Calculated properties

formula, space group, case, functional, remark, result
ScSiSe₃, No. 148, conduction electrons, r2SCAN + spin-orbit coupling, -, Seebeck coefficient α for a doping density of 1e+18/cm³ at 600 K -699 μV/K; Seebeck coefficient α for a doping density of 1e+19/cm³ at 600 K -500 μV/K; Seebeck coefficient α for a doping density of 1e+20/cm³ at 600 K -303 μV/K; Seebeck coefficient α for a doping density of 1e+21/cm³ at 600 K -117 μV/K
Ba2Ca2P2Se, I4/mmm, holes, r2SCAN + spin-orbit coupling, "The undoped crystal's own electrons and holes change the coefficient by 10 μV/K or more up to 10¹⁸ per cm³ at 600 K and up to 10¹⁹ at 900 K, and the second set's often at heavier doping and lower temperature too. Those values, of which some even have their sign reversed, hang on the gap, and on giving electrons and holes the same relaxation time. r2SCAN usually makes a gap too narrow. HSE06 gives these bands a gap of 1.00 eV", Seebeck coefficient α for a doping density of 1e+18/cm³ at 600 K 587 μV/K; Seebeck coefficient α for a doping density of 1e+19/cm³ at 600 K 419 μV/K; Seebeck coefficient α for a doping density of 1e+20/cm³ at 600 K 224 μV/K; Seebeck coefficient α for a doping density of 1e+21/cm³ at 600 K 75 μV/K
rhombohedral LaOF, R-3m, electrons, HSE06 + spin-orbit coupling, -, Seebeck coefficient α for a doping density of 1e+18/cm³ at 600 K -713 μV/K; Seebeck coefficient α for a doping density of 1e+19/cm³ at 600 K -514 μV/K; Seebeck coefficient α for a doping density of 1e+20/cm³ at 600 K -316 μV/K; Seebeck coefficient α for a doping density of 1e+21/cm³ at 600 K -121 μV/K
Sr₃Lu₂O₆ (strontium lutetium oxide), No. 139, conduction electrons, r2SCAN + spin-orbit coupling, -, Seebeck coefficient α for a doping density of 1e+18/cm³ at 600 K -510 μV/K; Seebeck coefficient α for a doping density of 1e+19/cm³ at 600 K -318 μV/K; Seebeck coefficient α for a doping density of 1e+20/cm³ at 600 K -167 μV/K; Seebeck coefficient α for a doping density of 1e+21/cm³ at 600 K -64 μV/K
SrBa₂B₆O₁₂, No. 167, conduction electrons, HSE06 + spin-orbit coupling, -, Seebeck coefficient α for a doping density of 1e+18/cm³ at 600 K -513 μV/K; Seebeck coefficient α for a doping density of 1e+19/cm³ at 600 K -317 μV/K; Seebeck coefficient α for a doping density of 1e+20/cm³ at 600 K -140 μV/K
hexagonal Li₃P, No. 194, hole-type charge carriers, HSE06 + spin-orbit coupling, -, Seebeck coefficient α for a doping density of 1e+18/cm³ at 600 K 654 μV/K; Seebeck coefficient α for a doping density of 1e+19/cm³ at 600 K 456 μV/K; Seebeck coefficient α for a doping density of 1e+20/cm³ at 600 K 262 μV/K; Seebeck coefficient α for a doping density of 1e+21/cm³ at 600 K 92 μV/K
Ga₇Se₁₀ (gallium selenide), No. 155, hole-type charge carriers, r2SCAN + spin-orbit coupling, "The holes are so heavy that they may hop rather than move in bands, which the calculation assumes", Seebeck coefficient α for a doping density of 1e+18/cm³ at 600 K 720 μV/K; Seebeck coefficient α for a doping density of 1e+19/cm³ at 600 K 522 μV/K; Seebeck coefficient α for a doping density of 1e+20/cm³ at 600 K 323 μV/K; Seebeck coefficient α for a doping density of 1e+21/cm³ at 600 K 128 μV/K
tetragonal BiOBr, No. 129, conduction electrons, HSE06 + spin-orbit coupling, -, Seebeck coefficient α for a doping density of 1e+18/cm³ at 600 K -514 μV/K; Seebeck coefficient α for a doping density of 1e+19/cm³ at 600 K -318 μV/K; Seebeck coefficient α for a doping density of 1e+20/cm³ at 600 K -146 μV/K; Seebeck coefficient α for a doping density of 1e+21/cm³ at 600 K -38 μV/K
Sr₂AuAs (strontium gold arsenide), No. 225, hole-type charge carriers, r2SCAN + spin-orbit coupling, "The undoped crystal's own electrons and holes change the coefficient by 10 μV/K or more up to 10¹⁸ per cm³ at 600 K and up to 10¹⁹ at 900 K, and the second set's often at heavier doping and lower temperature too. Those values hang on the gap, and on giving electrons and holes the same relaxation time. r2SCAN usually makes a gap too narrow. HSE06 gives these bands a gap of 0.72 eV", Seebeck coefficient α for a doping density of 1e+18/cm³ at 600 K 553 μV/K; Seebeck coefficient α for a doping density of 1e+19/cm³ at 600 K 386 μV/K; Seebeck coefficient α for a doping density of 1e+20/cm³ at 600 K 208 μV/K; Seebeck coefficient α for a doping density of 1e+21/cm³ at 600 K 101 μV/K
BaCaZr₂O₆ (barium calcium zirconium oxide), No. 44, hole-type charge carriers, r2SCAN + spin-orbit coupling, -, Seebeck coefficient α for a doping density of 1e+18/cm³ at 600 K 806 μV/K; Seebeck coefficient α for a doping density of 1e+19/cm³ at 600 K 607 μV/K; Seebeck coefficient α for a doping density of 1e+20/cm³ at 600 K 409 μV/K; Seebeck coefficient α for a doping density of 1e+21/cm³ at 600 K 216 μV/K
Al₂Si₂O₇, No. 12, conduction electrons, r2SCAN + spin-orbit coupling, -, Seebeck coefficient α for a doping density of 1e+18/cm³ at 600 K -474 μV/K; Seebeck coefficient α for a doping density of 1e+19/cm³ at 600 K -279 μV/K; Seebeck coefficient α for a doping density of 1e+20/cm³ at 600 K -110 μV/K
ZnAg₂SiO₄, No. 82, hole-type charge carriers, HSE06 + spin-orbit coupling, -, Seebeck coefficient α for a doping density of 1e+18/cm³ at 600 K 837 μV/K; Seebeck coefficient α for a doping density of 1e+19/cm³ at 600 K 639 μV/K; Seebeck coefficient α for a doping density of 1e+20/cm³ at 600 K 441 μV/K; Seebeck coefficient α for a doping density of 1e+21/cm³ at 600 K 244 μV/K
Au₂B₂SeS₃, No. 5, hole-type charge carriers, r2SCAN + spin-orbit coupling, -, Seebeck coefficient α for a doping density of 1e+18/cm³ at 600 K 576 μV/K; Seebeck coefficient α for a doping density of 1e+19/cm³ at 600 K 381 μV/K; Seebeck coefficient α for a doping density of 1e+20/cm³ at 600 K 211 μV/K; Seebeck coefficient α for a doping density of 1e+21/cm³ at 600 K 114 μV/K
SrZnO₂ (strontium zinc oxide), No. 62, conduction electrons, r2SCAN + spin-orbit coupling, -, Seebeck coefficient α for a doping density of 1e+18/cm³ at 600 K -447 μV/K; Seebeck coefficient α for a doping density of 1e+19/cm³ at 600 K -253 μV/K; Seebeck coefficient α for a doping density of 1e+20/cm³ at 600 K -94 μV/K
Al₂Cu₂SeS₃, No. 5, hole-type charge carriers, r2SCAN + spin-orbit coupling, -, Seebeck coefficient α for a doping density of 1e+18/cm³ at 600 K 695 μV/K; Seebeck coefficient α for a doping density of 1e+19/cm³ at 600 K 498 μV/K; Seebeck coefficient α for a doping density of 1e+20/cm³ at 600 K 309 μV/K; Seebeck coefficient α for a doping density of 1e+21/cm³ at 600 K 163 μV/K
Zr2FePtSb2, I-42d, electrons, r2SCAN + spin-orbit coupling, "The undoped crystal's own electrons and holes change the coefficient by 10 μV/K or more up to 10¹⁸ per cm³ at 900 K, and the second set's often at heavier doping and lower temperature too. Those values hang on the gap, and on giving electrons and holes the same relaxation time. HSE06 gives these bands a gap of 1.54 eV", Seebeck coefficient α for a doping density of 1e+18/cm³ at 600 K -775 μV/K; Seebeck coefficient α for a doping density of 1e+19/cm³ at 600 K -577 μV/K; Seebeck coefficient α for a doping density of 1e+20/cm³ at 600 K -380 μV/K; Seebeck coefficient α for a doping density of 1e+21/cm³ at 600 K -194 μV/K
MgCu₂GeSe₄, No. 121, hole-type charge carriers, HSE06 + spin-orbit coupling, -, Seebeck coefficient α for a doping density of 1e+18/cm³ at 600 K 626 μV/K; Seebeck coefficient α for a doping density of 1e+19/cm³ at 600 K 429 μV/K; Seebeck coefficient α for a doping density of 1e+20/cm³ at 600 K 243 μV/K; Seebeck coefficient α for a doping density of 1e+21/cm³ at 600 K 109 μV/K
MgHfPt2Sb2, I-42d, electrons, r2SCAN + spin-orbit coupling, "The undoped crystal's own electrons and holes change the coefficient by 10 μV/K or more up to 10¹⁸ per cm³ at 300 K, up to 10¹⁹ at 600 K and up to 10²⁰ at 900 K, and the second set's often at heavier doping and lower temperature too. Those values, of which some even have their sign reversed, hang on the gap, and on giving electrons and holes the same relaxation time. HSE06 gives these bands a gap of 0.07 eV", Seebeck coefficient α for a doping density of 1e+18/cm³ at 600 K -9 μV/K; Seebeck coefficient α for a doping density of 1e+19/cm³ at 600 K -93 μV/K; Seebeck coefficient α for a doping density of 1e+20/cm³ at 600 K -92 μV/K
Ca₂ZnSb₂ (calcium zinc antimonide), No. 36, conduction electrons, r2SCAN + spin-orbit coupling, "The undoped crystal's own electrons and holes change the coefficient by 10 μV/K or more up to 10¹⁸ per cm³ at 600 K and up to 10¹⁹ at 900 K, and the second set's often at heavier doping and lower temperature too. Those values hang on the gap, and on giving electrons and holes the same relaxation time. r2SCAN usually makes a gap too narrow. HSE06 gives these bands a gap of 0.49 eV", Seebeck coefficient α for a doping density of 1e+18/cm³ at 600 K -233 μV/K; Seebeck coefficient α for a doping density of 1e+19/cm³ at 600 K -280 μV/K; Seebeck coefficient α for a doping density of 1e+20/cm³ at 600 K -116 μV/K
CuNb₁₃O₃₃ (copper niobium oxide), No. 12, conduction electrons, HSE06 + spin-orbit coupling, -, Seebeck coefficient α for a doping density of 1e+18/cm³ at 600 K -568 μV/K; Seebeck coefficient α for a doping density of 1e+19/cm³ at 600 K -370 μV/K; Seebeck coefficient α for a doping density of 1e+20/cm³ at 600 K -171 μV/K; Seebeck coefficient α for a doping density of 1e+21/cm³ at 600 K -46 μV/K
AgHfF₅ (silver hafnium fluoride), No. 71, hole-type charge carriers, r2SCAN + spin-orbit coupling, -, Seebeck coefficient α for a doping density of 1e+18/cm³ at 600 K 811 μV/K; Seebeck coefficient α for a doping density of 1e+19/cm³ at 600 K 612 μV/K; Seebeck coefficient α for a doping density of 1e+20/cm³ at 600 K 414 μV/K; Seebeck coefficient α for a doping density of 1e+21/cm³ at 600 K 214 μV/K
Sc₄OsCl₄ (scandium osmium chloride), No. 15, hole-type charge carriers, r2SCAN + spin-orbit coupling, "The undoped crystal's own electrons and holes change the coefficient by 10 μV/K or more up to 10¹⁸ per cm³ at 600 K and up to 10²⁰ at 900 K, and the second set's often at heavier doping and lower temperature too. Those values hang on the gap, and on giving electrons and holes the same relaxation time. r2SCAN usually makes a gap too narrow. HSE06 gives these bands a gap of 1.30 eV", Seebeck coefficient α for a doping density of 1e+18/cm³ at 600 K 501 μV/K; Seebeck coefficient α for a doping density of 1e+19/cm³ at 600 K 531 μV/K; Seebeck coefficient α for a doping density of 1e+20/cm³ at 600 K 338 μV/K; Seebeck coefficient α for a doping density of 1e+21/cm³ at 600 K 142 μV/K
Ca₆PtO₈ (calcium platinum oxide), No. 225, hole-type charge carriers, r2SCAN + spin-orbit coupling, -, Seebeck coefficient α for a doping density of 1e+18/cm³ at 600 K 776 μV/K; Seebeck coefficient α for a doping density of 1e+19/cm³ at 600 K 577 μV/K; Seebeck coefficient α for a doping density of 1e+20/cm³ at 600 K 379 μV/K; Seebeck coefficient α for a doping density of 1e+21/cm³ at 600 K 176 μV/K
RhSnTe, P21/c, holes, HSE06 + spin-orbit coupling, -, Seebeck coefficient α for a doping density of 1e+18/cm³ at 600 K 447 μV/K; Seebeck coefficient α for a doping density of 1e+19/cm³ at 600 K 369 μV/K; Seebeck coefficient α for a doping density of 1e+20/cm³ at 600 K 210 μV/K; Seebeck coefficient α for a doping density of 1e+21/cm³ at 600 K 86 μV/K